Computed values

Formula & Symmetry & Case & Method & Remark & Result \\
\hline
VSnSe$_4$ & - & sulfur substitutional on selenium (next to 2 Sn and 1 V) in a sheet, 12.5% S-doped & DFT-PBEsol & - & electronic DOS in a window of about ±0.4 eV centered on the Fermi energy 0.440 states/eV per atom; spin polarization near the Fermi level 2.25 %; cell spin magnetic moment 0.758 Bohr magnetons; maximum local spin moment 0.421 Bohr magnetons \\
PtTe$_5$ & Cmmm & - & DFT-PBEsol & doubtful & electronic DOS in a window of about ±0.4 eV centered on the Fermi energy 0.365 states/eV per atom \\
CaCoCuGe2 & I-4m2 & neutral Ge-on-Cu antisite, 25-atom cell & DFT-HSE06 & doubtful: the cells may be in different spin or electronic states, so their differences needn't come from the stated change & electronic DOS in a window of about ±0.4 eV centered on the Fermi energy 0.241 states/eV per atom; spin polarization near the Fermi level -5.34 %; cell spin magnetic moment 9.175 Bohr magnetons; maximum local spin moment 1.837 Bohr magnetons \\
Ru$_4$Al$_{23}$Pb & Cm & - & DFT-r2SCAN & - & electronic DOS in a window of about ±0.4 eV centered on the Fermi energy 0.273 states/eV per atom \\
V$_2$PdNi & Cmmm & - & DFT-HSE06 & - & electronic DOS in a window of about ±0.4 eV centered on the Fermi energy 0.613 states/eV per atom \\
SrPtSbAs & Amm2 & - & DFT-PBEsol & - & electronic DOS in a window of about ±0.4 eV centered on the Fermi energy 0.361 states/eV per atom \\
Nb3CN2 & R32 & Ta substituting for Nb (site 1 of 2), 1 in 24 & DFT-PBEsol & - & electronic DOS in a window of about ±0.4 eV centered on the Fermi energy 0.356 states/eV per atom \\
CaLaCo$_4$P$_4$ & P4/mmm & neutral boron at an interstitial site, 40 atoms per supercell & DFT-r2SCAN & - & electronic DOS in a window of about ±0.4 eV centered on the Fermi energy 0.490 states/eV per atom; spin polarization near the Fermi level 12.39 %; cell spin magnetic moment 11.47 Bohr magnetons; maximum local spin moment 0.758 Bohr magnetons \\
ordered Hf$_2$Mo$_{0.75}$W$_{0.25}$Pb & I4/mmm & - & DFT-PBEsol & - & electronic DOS in a window of about ±0.4 eV centered on the Fermi energy 0.516 states/eV per atom; mixing enthalpy with respect to P4/mmm Hf$_2$MoPb and P4/mmm Hf$_2$WPb -0.219 meV/atom \\
V$_6$FeIr & Pm$\bar{3}$ & aluminum substitutional on iron, 1-in-4 replacement & DFT (LDA) & - & electronic DOS in a window of about ±0.4 eV centered on the Fermi energy 0.917 states/eV per atom \\
CrFe$_2$AlC & P4/mmm & manganese substitutional on iron, 1-in-12 replacement & DFT-PBEsol & - & electronic DOS in a window of about ±0.4 eV centered on the Fermi energy 0.872 states/eV per atom; spin polarization near the Fermi level -12.94 %; cell spin magnetic moment 16.3 Bohr magnetons; maximum local spin moment 1.055 Bohr magnetons \\
Pt4Pd7Ni & P-3m1 & Co substituting for Pd (site 3 of 4), 14.3% Co & TM & - & electronic DOS in a window of about ±0.4 eV centered on the Fermi energy 1.488 states/eV per atom; spin polarization near the Fermi level -15.02 %; cell spin magnetic moment 3.272 Bohr magnetons; maximum local spin moment 1.945 Bohr magnetons \\
anti-NiAs-type niobium nitride & - & lanthanum substitutional on niobium, 1-in-18 replacement & GAM & - & electronic DOS in a window of about ±0.4 eV centered on the Fermi energy 0.278 states/eV per atom \\
Ba$_6$In$_2$O & P2$_1$/c & neutral nitrogen at an interstitial site, 36 atoms per supercell & vdW-DF3-opt2 & - & electronic DOS in a window of about ±0.4 eV centered on the Fermi energy 0.941 states/eV per atom \\
Ta$_9$V$_3$Nb$_2$ & P1 & - & DFT-PBEsol & - & electronic DOS in a window of about ±0.4 eV centered on the Fermi energy 1.407 states/eV per atom; mixing enthalpy with respect to R$\bar{3}$ Ta$_6$Nb and R$\bar{3}$ V$_6$Nb 30.20 meV/atom \\
full-Heusler ScNi$_2$In & - & tantalum substitutional on scandium, 1-in-8 replacement & r2SCAN+SOC & - & electronic DOS in a window of about ±0.4 eV centered on the Fermi energy 0.647 states/eV per atom \\
Ti$_5$Ru$_6$Zn & Immm & neutral zinc-on-titanium antisite (site 1 of 3), 24 atoms per supercell & DFT-r2SCAN & - & electronic DOS in a window of about ±0.4 eV centered on the Fermi energy 0.537 states/eV per atom \\
BaPdGa6 & P4/mmm & neutral Ga-on-Pd antisite, 32-atom cell & DFT (LDA) & - & electronic DOS in a window of about ±0.4 eV centered on the Fermi energy 0.291 states/eV per atom \\
Ta$_4$VGe$_3$ & I4/mcm & - & HISS & - & electronic DOS in a window of about ±0.4 eV centered on the Fermi energy 0.344 states/eV per atom \\
Rh$_7$Co & Fm$\bar{3}$m & - & OFR2 & not the ground state & electronic DOS in a window of about ±0.4 eV centered on the Fermi energy 1.322 states/eV per atom; spin polarization near the Fermi level -1.07 %; maximum local spin moment 2.065 Bohr magnetons \\
La4Ti2Zn2Bi3AsO4 & Fmm2 & - & HSEsol & - & electronic DOS in a window of about ±0.4 eV centered on the Fermi energy 0.384 states/eV per atom \\
Pd3Cu3Sn2 & Pmm2 & neutral Cu-on-Pd antisite (site 2 of 2), 32-atom cell & TASK & - & electronic DOS in a window of about ±0.4 eV centered on the Fermi energy 0.319 states/eV per atom \\
Mg$_3$Au$_2$In & Pmc2$_1$ & lead substitutional on indium, 1-in-4 replacement & r2SCAN+SOC & - & electronic DOS in a window of about ±0.4 eV centered on the Fermi energy 0.287 states/eV per atom \\
Fe$_{10}$CoPd & C2/m & - & DFT-HSE06 & - & electronic DOS in a window of about ±0.4 eV centered on the Fermi energy 0.314 states/eV per atom; spin polarization near the Fermi level -24.05 %; maximum local spin moment 3.291 Bohr magnetons; mixing enthalpy with respect to Cmmm Fe$_5$Co and Cmmm Fe$_5$Pd -1.452 meV/atom \\
Mn$_2$FeCoN$_4$ & I$\bar{4}$ & nickel substitutional on manganese (site 1 of 2), 1-in-8 replacement & DFT-PBEsol & - & electronic DOS in a window of about ±0.4 eV centered on the Fermi energy 0.750 states/eV per atom \\
B2 TiRu & Pm$\bar{3}$m & indium substitutional on ruthenium, 1-in-16 replacement & DFT-HSE06 & - & electronic DOS in a window of about ±0.4 eV centered on the Fermi energy 0.192 states/eV per atom \\
tetragonal rutile vanadium dioxide & - & - & optB86b-vdW & - & electronic DOS in a window of about ±0.4 eV centered on the Fermi energy 0.565 states/eV per atom; spin polarization near the Fermi level 75.84 %; maximum local spin moment 1.023 Bohr magnetons \\
C14 Be$_2$W & P6$_3$/mmc & neutral hydrogen at an interstitial site, 36 atoms per supercell & DFT-HSE06 & - & electronic DOS in a window of about ±0.4 eV centered on the Fermi energy 0.148 states/eV per atom \\
Hf$_5$Fe$_4$Al & P4/mmm & titanium substitutional on hafnium (site 1 of 3), 1-in-20 replacement & DFT-PBEsol & - & electronic DOS in a window of about ±0.4 eV centered on the Fermi energy 0.628 states/eV per atom; spin polarization near the Fermi level 24.35 %; cell spin magnetic moment 3.447 Bohr magnetons; maximum local spin moment 0.587 Bohr magnetons \\
Co3Ag4Cu5 & P3m1 & Cd substituting for Cu (site 2 of 5), 20% Cd & WC & - & electronic DOS in a window of about ±0.4 eV centered on the Fermi energy 0.597 states/eV per atom; spin polarization near the Fermi level -48.98 %; maximum local spin moment 1.717 Bohr magnetons \\
Sr$_3$RuO$_6$ & R$\bar{3}$ & - & DFT-r2SCAN & - & electronic DOS in a window of about ±0.4 eV centered on the Fermi energy 0.364 states/eV per atom; spin polarization near the Fermi level 98.45 %; maximum local spin moment 1.309 Bohr magnetons \\
Zr2MnIr2NiAl2 & P-4m2 & - & DFT-r2SCAN & - & electronic DOS in a window of about ±0.4 eV centered on the Fermi energy 0.517 states/eV per atom \\